Task: estimate the PBEsol on rescaled r²SCAN geometries result for Ar in an interstitial position in cubic cobalt aluminide (Pm-3m, #221) (in equilibrium with argon at 1 bar, assuming no compound precipitates) (remark: not checked against measurements; run without spin, though r2SCAN would give the crystal moments; the small cell strains the interstitial, raising its energy).
Answer: base-10 logarithm of the solid solubility of argon at 100 °C in atoms per matrix atom -179.0, base-10 logarithm of the solid solubility of argon at 400 °C in atoms per matrix atom -102.1 and base-10 logarithm of the solid solubility of argon at 800 °C in atoms per matrix atom -66.5

Task: estimate the HSE06-D3(BJ)//r²SCAN+rVV10 with a ωB97M-V cluster correction result for the etch step (*O)3Si(OSi(CH3)3) + HCl(g) → (*O)3SiCl + Si(CH3)3(OH)(g) (HCl replacing OSi(CH3)3) on noncrystalline SiO2 with a mixed termination of Me3SiO (2.1 per nm²) and OH (2.1 per nm²) (Si site with initial Si-O bond lengths of 1.59, 1.61, 1.65 and 1.65 Å, cleavage of the 1.59 Å bond, 1.45 nm² surface cell) (remark: r2SCAN+rVV10 missed its lab check on barriers; a higher saddle may lie on the way; one patch of a glass that a learned potential made; one site of one small amorphous model; the saddle covers only a later part of the step).
Answer: ΔE‡ relative to the adsorbed reactants 1.43 eV and saddle-point energy relative to the separated-reactant asymptote 1.04 eV

Task: estimate the HSE06 on r²SCAN geometries result for a Zn atom (bonded to 4 O; 2.90 Å from the defect) at an O vacancy holding one H (charge +1; as H on metal; the missing O was bonded to 2 In and 1 Zn; nearest metals In at 2.0 Å, Zn at 2.1 Å, In at 2.1 Å, Zn at 2.9 Å and Ga at 3.6 Å) in amorphous multicomponent oxide with In, Ga and Zn cations in a mole ratio of 2:1:2 (remark: such values missed their lab check; a learned potential made the glass).
Answer: QCC C_Q for Zn-67 14.6 MHz

Q: What does optB88-vdW//rev-vdW-DF2 give for Si3H8(ads) → SiH3SiH2(ads) + SiH3(ads) on the Si-terminated (111) surface of NiSi2 at a CO precoverage of 7.8 nm⁻² (cell cross-section 1.15 nm^2) (remark: the same calculation in rev-vdW-DF2 missed its lab check on clean surfaces' barriers; the surface itself rearranges; the layer rearranges into a lower form than its reference; an adsorbed state may be short-lived; the layer has a lower arrangement that the search missed; counts from the reactant's rearranged layer; the top may be too high, as its layer is in a higher form than the reactant's; the layer is metastable; only an estimate, as no saddle converged)?
A: The barrier height from the adsorbed reactant to the transition state is 1.64 eV.

Q: What does HSE06 ΔSCF on r²SCAN+rVV10 geometries give for an O atom (bonded to 2 Si of the surface; one of 2 alike) of reacted RuO4 (split into ClO2Ru (with Cl from the slab, on Si) and 2 × O (on Si)) on fully Cl-covered Si(111) (one terminal Cl per top Si) (coverage 0.87 × 10¹⁴ cm⁻²) (remark: its lab check passed, but had no case like this; other products may be lower)?
A: The O 1s binding energy (referenced to the vacuum level of the adsorbate-free surface, calibrated to one measured line) is 536.68 eV.

Task: estimate the HSE06 on r²SCAN geometries result for an O atom (neighbours Ga at 1.91 Å (which has 3 O), Ga at 1.92 Å (4 O), Zn at 2.03 Å (5 O), Zn at 2.07 Å (4 O); 3.08 Å from the defect) at an O vacancy holding one H (charge 0; as H on metal; the missing O was bonded to 3 Ga; nearest metals Ga at 1.7 Å, Ga at 1.9 Å, Ga at 2.3 Å, Zn at 3.4 Å and Zn at 3.7 Å) in non-crystalline Ga-Zn oxide of metal composition Ga:Zn = 1:2 (remark: not checked against measurements; a learned potential made the glass; it may ionize in a larger cell; this form is never the stable one in HSE06).
Answer: ¹⁷O Fermi contact term -102 MHz, ¹⁷O HFC tensor principal value of least magnitude -96.0 MHz, principal value of A(¹⁷O) with the second-largest magnitude -96.0 MHz and largest-magnitude principal value of the ¹⁷O hyperfine tensor -113 MHz

Q: What does LDA give for Ga-doped wurtzite ZnO with Ga on 8.33% of cation sites and charge-compensating vacancies on 4.17% of cation sites (σ = 0, Zn42Ga4O48 SQS (one configuration), lowest path found for P reversal of 48 f.u., no constraint on the path) (remark: not checked against measurements)?
A: The polarization switching barrier is 50.2 meV per formula unit.

Task: estimate the RPBE//rev-vdW-DF2 result for the reaction chd* → cyclo[CH2CHCHCHCHCH]* + H* on Ru(0001) precovered with 3.1 Me-amd per nm² (1.59 nm² cell, Me-amd: N,N'-dimethylacetamidinate, chd: 1,3-cyclohexadiene) (remark: any barrier to entering the layer is left out).
Answer: transition-state level on the energy profile, with the gas-phase reactant as zero 3.51 eV

Task: estimate the RPBE at r²SCAN's lattice result for Al on Hf's site next to S on O's site in monoclinic HfO2 (P21/c) (charge +3, at a 3-fold site of O, C1 symmetry).
Answer: ⟨d(S–O)⟩ over 2 O neighbors of the defect S 1.598 angstrom

Task: estimate the G0W0@ωB97X-D3(BJ)//ωB97X-D3(BJ) result for gaseous TaCl3 (name: tantalum trichloride) (remark: not checked against measurements; a ground state's spin is unsure; spin-contaminated).
Answer: negative of the energy of occupied level 1 relative to vacuum, counted from the highest, degenerate levels grouped 7.5 eV, negative of the energy of occupied level 2 relative to vacuum, counted from the highest, degenerate levels grouped 12.4 eV, negative of the energy of occupied level 3 relative to vacuum, counted from the highest, degenerate levels grouped 12.9 eV, negative of the energy of occupied level 4 relative to vacuum, counted from the highest, degenerate levels grouped 13.0 eV, negative of the energy of occupied level 5 relative to vacuum, counted from the highest, degenerate levels grouped 14.0 eV and negative of the energy of occupied level 6 relative to vacuum, counted from the highest, degenerate levels grouped 14.7 eV

Task: estimate the r²SCAN on r²SCAN+rVV10 geometries result for one Ar atom in vitreous HfAl2O5 (energetically preferred site in one glass model, centered 2.11 Å from the nearest atom of the unperturbed network, closest approach Ar–O at 2.59 Å) (remark: not checked against measurements; a learned potential made the glass; bonds of the glass change).
Answer: dissolution energy (referenced to the free gas, negative if favorable) 2.16 eV

Q: What does HSE06 ΔSCF on r²SCAN geometries give for an O atom (neighbours Ga at 1.83 Å (which has 4 O), Zn at 1.89 Å (4 O), Zn at 1.90 Å (4 O); 2.83 Å from the defect) at an O vacancy holding one H (charge +1; as H on metal; the missing O was bonded to 2 Ga and 1 Zn; nearest metals Ga at 1.7 Å, Zn at 3.0 Å, Ga at 3.0 Å, Ga at 3.2 Å and Ga at 3.5 Å) in amorphous Ga-Zn oxide (Ga:Zn = 2:1) (remark: not checked against measurements; a learned potential made the glass; includes a lasting rearrangement of the glass; without the cell's charged background, about 0.2 eV higher per unit of positive charge)?
A: The O 1s BE shift vs. mean O BE of the defect-free film is -0.26 eV.

Task: estimate the HSE result for a Sr-for-As substitution in monoclinic arsenic triselenide (C2/m, #12) (at the 4i position with 3 Se nearest neighbours at 2.47 Å on average).
Answer: shortest Sr–Se bond length, q = +1 3.06 angstrom, distance of the Sr atom from the lattice site, charge +1 1.06 angstrom, shortest Sr–Se bond length, q = -1 3.02 angstrom and distance of the Sr atom from the lattice site, charge -1 0.73 angstrom

Q: What does rev-vdW-DF2 give for the band of the antisymmetric N-H stretch of weakly hydrogen-bonded NH2 bonded to Si (5 modes per cell) at the reacting site before the step N-MoF5* + NH3 → N-MoF4(NH2)* + HF (earlier: MoF6 binds at N-H and loses F as HF; one surface proton had also moved) on (0001) surface of β-Si3N4 bearing 6.0 NH2 and 6.0 NH per square nanometer (supercell cross-section 1.5 nm²) (remark: not checked against measurements)?
A: The infrared band strength per cell for out-of-plane polarisation is 13 km/mol.

Task: estimate the HSE06 on r²SCAN geometries result for an additional Pt atom in F-doped silica glass (SiOF) with 7% F (in charge state -1, E_F = (E_VBM + E_CBM)/2, averaged over the most favourable site per cell) (remark: not checked against measurements; the glass is a bond-switching model).
Answer: solution energy relative to an isolated Pt atom 0.72 eV

Task: estimate the HISS result for B_Si with additional H near the SiO2/Si(001) interface of model 3 (d_int = 7.7 Å (in Si, from interface #1)) (remark: one site in one model; one charge is only metastable; the same calculation in HSE06 missed its lab check).
Answer: thermodynamic transition level ε(0/-1) relative to the Si valence band maximum 1.59 eV

Task: estimate the optB86b-vdW on r²SCAN geometries result for a Zr-for-Sc substitution in cubic scandium trialuminide (Pm-3m, #221) (chemical potentials bounded by the elemental phases or spontaneous vacancy formation, competing compounds not considered) (remark: not checked against measurements).
Answer: Zr impurity formation energy in the Al-rich limit, referenced to bulk Zr -1.97 eV and Zr impurity formation energy in the Sc-rich limit, referenced to bulk Zr -0.05 eV

Task: estimate the r²SCAN result for the C-S pair (interstitial C and S on Mo's site) in Mo (Im-3m) (108-site supercell, 3.69 Å apart, sharing no host neighbours, C beside 6 Mo) (remark: not checked against measurements; the interaction reaches far, so further shells and periodic images may matter).
Answer: binding energy of the complex (positive if association is favoured) 0.240 eV

Task: estimate the HSE06 on r²SCAN geometries result for an O atom (bonded to 1 In and 3 Zn; 2.48 Å from the defect) at an O vacancy (charge 0; the missing O was bonded to 1 In and 3 Zn; nearest metals Zn at 1.6 Å, In at 1.6 Å, Zn at 2.2 Å, Zn at 2.8 Å and In at 3.3 Å) in non-crystalline In-Zn oxide of metal composition In:Zn = 1:2 (remark: such values missed their lab check; a learned potential made the glass; it may ionize in a larger cell).
Answer: ¹⁷O QCC (C_Q) 2.76 MHz

Q: What does CCSD(T) with measured sublimation enthalpies give for the reaction NiCp(NO)(g) + 5 H2O2(g) → Ni(s) + 5 CO2(g) + 15/2 H2(g) + NO(g)?
A: The enthalpy of reaction at 298 K is -13.79 eV.

Task: estimate the HSE result for a S-for-O substitution adjacent to a Fe-for-Ga substitution in monoclinic gallium oxide (lowest-energy configuration for each charge state) (remark: the supercell may bias an open shell's anisotropy; not checked against measurements).
Answer: gradient of formation energy against tensile biaxial strain, (001) plane, charge +2, p-type limit (E_F at VBM) -129 meV/% and dE_f/dε (uniaxial stress ∥ [100], tensile ε > 0, q = +2, E_F = E_VBM) 25 meV/%

Task: estimate the harmonic transition-state theory on rev-vdW-DF2 result for the decomposition step of surface-bound cyclic CH(CH3)CH2CH2CH2CH2 to cyclic C(CH3)CH2CH2CH2CH2 plus adsorbed H on Ir(100) (remark: this method missed its lab check on barriers).
Answer: log10 k_fwd (s⁻¹) at 200 °C 7.2, log10 k_fwd (s⁻¹) at 300 °C 8.1, log10 k_fwd (s⁻¹) at 400 °C 8.8, log10 of the reverse reaction rate per site in s⁻¹ at unit coverages and 300 °C 5.4 and log10 of the reaction probability per gas-surface collision at 300 °C -1.1

Q: What does r²SCAN give for cubic aluminum arsenide (F-43m, #216) (pulled along [100] under a steady isostatic pressure of 8 GPa, otherwise free to deform, stress and strain zeroed after pressurization)?
A: The lowest phonon frequency at 17.5% tensile strain (small-supercell wavevectors, translational modes excluded, negative if imaginary) is 1.87 THz and the lowest phonon frequency at 20% tensile strain (small-supercell wavevectors, translational modes excluded, negative if imaginary) is 1.71 THz.

Q: What does HISS give for Cl on O's site in amorphous In-Ga oxide (In:Ga = 1:5) (at an O site originally bonded to Ga at 1.83 Å, Ga at 1.95 Å, Ga at 1.95 Å) (remark: a learned potential made the glass; not checked against measurements; one site in one model; one of its charges may have a lower form; includes a lasting rearrangement of the glass)?
A: The (+1/-1) charge transition level below the CBM is -0.26 eV.